When AgBC₄As₄ (P4̄3m) is calculated with HSE03, the absorption edge at α = 10 μm⁻¹ is 3.436 eV, the reflectivity R(λ = 589 nm) is 14.92 %, the index of refraction at 589 nm is 2.259, the extinction coefficient at 589 nm is 0.000, the index of refraction at 193 nm is 0.886 and the extinction coefficient at 193 nm is 0.840.
When Zn₃S₂Se (P6₃mc) (at 2 GPa) is calculated with DFT-PBEsol, the absorption edge at α = 10 μm⁻¹ is 3.400 eV, the reflectivity R(λ = 589 nm) is 22.98 %, the index of refraction at 589 nm is 2.835, the extinction coefficient at 589 nm is 0.128, the index of refraction at 193 nm is 2.476 and the extinction coefficient at 193 nm is 2.101.
We ran HSE06+D3(BJ) on TeO₂H₂ (P4/mmm) (on the lattice of TeO2F2) and found that its absorption edge at α = 10 μm⁻¹ is 6.729 eV, its reflectivity R(λ = 589 nm) is 4.720 %, its index of refraction at 589 nm is 1.555, its extinction coefficient at 589 nm is 0.000, its index of refraction at 193 nm is 1.755 and its extinction coefficient at 193 nm is 0.127.
We ran B3PW91 on Ni2In-type CaH2 (P63/mmc) (started as Cmcm) and found that its absorption edge at α = 10 μm⁻¹ is 3.944 eV, its reflectivity R(λ = 589 nm) is 13.13 %, its index of refraction at 589 nm is 2.136, its extinction coefficient at 589 nm is 0.000, its index of refraction at 193 nm is 2.628 and its extinction coefficient at 193 nm is 1.800.